Ac2 Mg1 O4 (I4/mmm) by hybrid DFT (HSE06) => theoretical electronic band gap 3.86 eV
AgGa(SeO3)2 (P-3m1) by hybrid DFT (HSE06) => theoretical electronic band gap 4.10 eV
Ac1 N3 Zn3 (R-3c) by hybrid DFT (HSE06) => theoretical electronic band gap 1.60 eV
Ag1 Cl1 (Pm-3m) by hybrid DFT (HSE06) => theoretical electronic band gap 2.01 eV; vs measured: Ag1 Cl1 (phase not stated): band gap = 3.2 eV (50 K)
Mg1 Te1 (P63/mmc) by hybrid DFT (HSE06) => theoretical electronic band gap 1.33 eV; vs measured: Mg1 Te1 (phase not stated): band gap = 3.49 eV
Al1 Li1 Ti2 Zn2 (P4/mmm) by DFT (r2SCAN) => theoretical electronic band gap 0.00 eV
Mo2 Se6 W1 (P-6m2) by hybrid DFT (HSE06) => theoretical electronic band gap 1.51 eV
Ba1 I2 (Pmn21) by hybrid DFT (HSE06) => theoretical electronic band gap 4.60 eV
Pt1 Sn1 Zn1 (Pnma) by r2SCAN+rVV10 => theoretical electronic band gap 0.00 eV
NaOH (P21) by GW (G0W0@r2SCAN) => theoretical electronic band gap 7.31 eV
Ca1 O6 Sr1 Te2 (P1) by DD-r2SCANH with spin-orbit coupling => theoretical electronic band gap 5.94 eV
C1 K2 Mo1 O6 (C2) by hybrid DFT (HSE06) => theoretical electronic band gap 6.14 eV
TiRu3B (Pm-3m) by DFT (r2SCAN) => theoretical electronic band gap 0.00 eV
Hg1 K1 Te3 Y1 (Cmcm) by hybrid DFT (HSE06) => theoretical electronic band gap 1.64 eV
Cu2GeTe3 (Imm2) by r2SCAN+D4 => theoretical electronic band gap 0.00 eV
LaAl3 (Pm-3m) by DFT (r2SCAN) => theoretical electronic band gap 0.00 eV
F2 N2 Rb2 W1 (Fmm2) by hybrid DFT (HSE06) => theoretical electronic band gap 1.34 eV
Rb1 Sb1 Se2 (C2/c) by DD-r2SCANH with spin-orbit coupling => theoretical electronic band gap 2.40 eV
B2 Ge1 Hg1 O6 (R-3) by DFT (r2SCAN) => theoretical electronic band gap 2.74 eV
Ge2 H1 Si1 (P-1) by hybrid DFT (HSE06) => theoretical electronic band gap 1.16 eV
KSnF3 (P-1) by hybrid DFT (HSE06) => theoretical electronic band gap 4.29 eV
Cs1 F6 Hf1 Na1 (F-43m) by hybrid DFT (HSE06) => theoretical electronic band gap 9.58 eV
In4S3 (Pnnm) by G0W0 with spin-orbit coupling => theoretical electronic band gap 1.34 eV
NdBiO4 (C2/c) by hybrid DFT (HSE06) (remark: 4f levels left out) => theoretical electronic band gap 2.30 eV